| Formula | Space group | Theory | Cell volume per atom [Å3/atom] |
|---|---|---|---|
| orthorhombic GeSc2Se2Te2 | Imm2 | PBEsol | 25.7 |